First-principles data

Q: What does PBEsol give for the (001) surface of SnGeO4 (P21/c) (5.1 Å film)?
A: The calculated band gap is 1.09 eV.

Q: What does PBE+D3(BJ) give for Ga2PSb (P3m1, No. 156)?
A: The density of states within about 0.4 eV of the Fermi level is 0.064 states/eV per atom.

Task: estimate the MACE-MPA-0 (machine-learned potential) result for the (001) surface of Ni3Sn4 (C2/m) (5.1 Å film).
Answer: surface energy 0.80 J/m²

Q: What does LDA give for a sheet of In4Se3S (Cm) (2 layers)?
A: The calculated band gap is 0.92 eV.

Q: What does PET-OMat-S (machine-learned potential) give for Pd2LiBi (P4/mmm, No. 123)?
A: The bulk modulus is 85 GPa.

Task: estimate the PBE+U result for ε-dititanium nitride (P42/mnm, No. 136).
Answer: density of states within about 0.4 eV of the Fermi level 0.468 states/eV per atom

Task: estimate the PBEsol result for Al substituting for Si (next to 2 Si, 4 Ti and 3 Zr) in ZrTiSi2 (Pmn21) (1 in 16).
Answer: lattice constant a 3.708 Å, lattice constant b 6.707 Å, lattice constant c 5.157 Å, mean distance from the doped site to its 9 nearest neighbours 2.680 Å and change in volume per atom 0.756 %

Task: estimate the PBE result for Ga4GeS8 (C2/m, No. 12).
Answer: lattice constant b 3.599 Å, density 3.304 g/cm³, mean distance to the nearest neighbour 2.329 Å and β of the conventional cell 129.7 °

Task: estimate the PBE result for a neutral interstitial oxygen atom (O_{i}) in Si7C (Amm2, No. 38) (32-atom cell, Si-rich growth conditions).
Answer: formation energy -2.97 eV

Task: estimate the PBE result for a (100) film of RuCoSi2 (about 9 Å thick, with Ir for the outermost Ru).
Answer: density of states within about 0.2 eV of the Fermi level 0.680 states/eV per atom

Q: What does PET-OMat-S (machine-learned potential) give for nickel trialuminide (NiAl3) (C2/m, No. 12)?
A: The volume is 14.1 Å³ per atom.

Task: estimate the PBEsol result for a (001)-oriented PtCo2Si6 surface (Immm, No. 71) (5.7 Å thick film).
Answer: mean distance to the nearest neighbour 2.278 Å, distance between the film's outermost nuclei 3.868 Å and shortest distance between two atoms 2.242 Å

Q: What does AM05 give for WGeSi (I4mm, No. 107) (remark: doubtful: it includes the strain energy of another functional's geometry)?
A: The formation energy is -0.22 eV per atom.

Q: What does PBE give for GdRuPdSi2 (I-4m2, No. 119)?
A: The calculated band gap is 0.00 eV.

Q: What does PBEsol give for Ag4Bi4Se7S (R3m)?
A: The lattice constant a is 8.228 Å and the lattice constant c is 19.20 Å.

Q: What does PBEsol give for TiTaC (Imma, No. 74)?
A: The density of states within about 0.4 eV of the Fermi level is 0.626 states/eV per atom.

Task: estimate the PBEsol result for a (010)-oriented GeSiO4 surface (Pmn21, No. 31) (8.7 Å thick film).
Answer: calculated smallest direct gap 3.202 eV

Q: What does PBEsol give for a copper-on-cadmium substitution (CuCd) in ZnCdGeSiO6 (R3, No. 146) (substituted fraction x = 1/4)?
A: The substitution energy is 1.80 eV.

Task: estimate the PBE result for the (11-20) surface of LiCuHBr (R3m) (7.5 Å film).
Answer: electron affinity 2.57 eV

Q: What does PET-OMat-S (machine-learned potential) give for a (100)-oriented HfZrAs4 surface (Pmn21, No. 31) (3.7 Å thick film)?
A: The surface energy is 0.81 J/m².

Task: estimate the PET-OMat-S (machine-learned potential) result for the (100) surface of FeB-type TiSi (Pnma) (9.8 Å film).
Answer: surface energy 2.28 J/m²

Q: What does PBE give for a neutral iridium-site vacancy (VIr) in IrPtSi2 (P21/m, No. 11) (supercell of 32 atoms)?
A: The density of states within about 0.4 eV of the Fermi level is 0.188 states/eV per atom.

Task: estimate the PET-OMat-S (machine-learned potential) result for Ru substituting for Co in CoNiSi4 (Pmmn) (1 in 4).
Answer: substitution energy 0.60 eV

Task: estimate the MACE-MPA-0 (machine-learned potential) result for a neutral hafnium-site vacancy (VHf) in hafnium zirconate (HfZrO4) (Cmmm, No. 65) (24 atoms per supercell, pure elements as reference).
Answer: formation energy 15.54 eV